Computed values

1. LaO8Ta2Y (C2, #5): DFT (PBE) incompressibility 133 GPa
2. AlAs2Ga2P (Imm2, #44), +2.4% uniaxial strain along [001], other dimensions held: DFT (PBE) calculated bandgap energy 0.85 eV